Calculated properties

| formula | space group | case | method | remark | result |
|---|---|---|---|---|---|
| gas-phase dissociative ionization e⁻ + La(vinyl)Cl2 → LaCl2 + C2H3⁺ + 2 e⁻ | - | - | ωB97M-V//ωB97X-D3(BJ) | not checked against measurements | thermodynamic threshold (T = 0 K) 12.00 eV |
| free-standing (0001) film of 4 cation layers cut from hexagonal (P-3m1) La2O3 | - | bare slab, lateral cell dimensions optimized, areas based on the original cut, indices in the 3.9 × 3.9 × 6.1 Å basis | one-shot HSE06 on r²SCAN+rVV10 orbitals and geometries | not checked against measurements; the k-mesh can miss a band edge | ionization energy averaged over both surfaces 6.75 eV; electron affinity referenced to the mean vacuum level of the two surfaces 0.94 eV; calculated E<sub>gap</sub> (counting any surface states) 5.80 eV |
| Ga<sub>2</sub>LiPt | Fm-3m | - | TASK | not checked against measurements | G/A (ballistic) across (001) 0.712 ×10¹⁵ S/m²; G/A (ballistic) across (110) 0.695 ×10¹⁵ S/m²; G/A (ballistic) across (111) 0.727 ×10¹⁵ S/m²; ballistic conductance per area, mean over all planes 0.711 ×10¹⁵ S/m² |
| initially bare anatase TiO2(101), after replacing 0.9 O per nm² by 2 F each | - | 1.16 nm² cell | r²SCAN+rVV10 | - | mean atoms-in-molecules (AIM) charge by Bader partitioning for added F with Ti coordination number 2 -0.71 e; mean bonded F-Ti interatomic distance, added F attached to 2 Ti 1.990 angstrom |